DFT results

AlIn₂MnO₆ (P6̄m2)
functional: r2SCAN
net moment per magnetic atom from an unconstrained noncollinear calculation: 0.00 μB

Tc₃FeMnCu₂LaO₁₂ (P1)
functional: r2SCAN+U+rVV10
net moment per magnetic atom from an unconstrained noncollinear calculation: 0.00 μB

Sc₆CoCu₅O₁₃ (Amm2)
functional: r2SCAN+U
net moment per magnetic atom from an unconstrained noncollinear calculation: 0.00 μB

Rh₄Ga₂FeMnO₁₂ (P1)
functional: r2SCAN+U
net moment per magnetic atom from an unconstrained noncollinear calculation: 0.50 μB

Sc3MoO6 (R-3)
functional: r2SCAN+U
net moment per magnetic atom from an unconstrained noncollinear calculation: 0.00 μB

FeKH₄P₄O₁₄ (P1̄)
functional: r2SCAN+U+rVV10
net moment per magnetic atom from an unconstrained noncollinear calculation: 0.00 μB

BaFeAs₂O₈ (C2/m)
functional: r2SCAN+U
net moment per magnetic atom from an unconstrained noncollinear calculation: 0.00 μB

FeBi₃O₆ (Cmc2₁)
functional: r2SCAN+U
net moment per magnetic atom from an unconstrained noncollinear calculation: 0.00 μB

SnAg₃K₄F₁₄ (R3̄m)
functional: r2SCAN
net moment per magnetic atom from an unconstrained noncollinear calculation: 0.00 μB

MoKO₂ (R3̄m)
functional: r2SCAN+U
net moment per magnetic atom from an unconstrained noncollinear calculation: 0.00 μB

pyrochlore Tc₂Bi₂O₇
functional: r2SCAN+rVV10
net moment per magnetic atom from an unconstrained noncollinear calculation: 0.00 μB

CaMn6SiO12 (I41/acd)
functional: r2SCAN+U
net moment per magnetic atom from an unconstrained noncollinear calculation: 4.00 μB

Mn₂Cu₄CaO₈ (I4/mmm)
functional: r2SCAN+U
net moment per magnetic atom from an unconstrained noncollinear calculation: 0.67 μB

Bi₆MnMg₁₀Te₂ (P3m1)
functional: r2SCAN+rVV10
net moment per magnetic atom from an unconstrained noncollinear calculation: 0.00 μB

β-Fe₂O₃
functional: r2SCAN+U
net moment per magnetic atom from an unconstrained noncollinear calculation: 0.00 μB

MoNi₂O₆ (P1)
functional: r2SCAN+U
net moment per magnetic atom from an unconstrained noncollinear calculation: 1.00 μB